Calculated properties

* CsZr6B3Te6 (space group No. 162): r2SCAN+rVV10 ρ_calc 5.54 g/cm^3, cohesive energy per atom 5.32 eV/atom, DOS at the Fermi level 0.227 per eV per atom
* Pt2CuIn (space group P4/mmm): r2SCAN V/N 15.4 Å³/atom
* Pt3Ag intermetallic (space group No. 166): r2SCAN calculated E_gap 0.00 eV
* BiIr2O6 (space group P-31m): r2SCAN magnetic moment 0.00 μB/atom